[r²SCAN] beta-Ni3Sb (Fm-3m, #225): volume-normalized absorption cross section of a small nanosphere in water (400–700 nm) = 22 μm²/μm³, volume-normalized absorption cross section of a small nanosphere in water (700–1350 nm) = 8.2 μm²/μm³
[r²SCAN] cubic Ta-W compound TaW (Fd-3m, #227): volume-normalized absorption cross section of a small nanosphere in water (400–700 nm) = 13 μm²/μm³, volume-normalized absorption cross section of a small nanosphere in water (700–1350 nm) = 5.4 μm²/μm³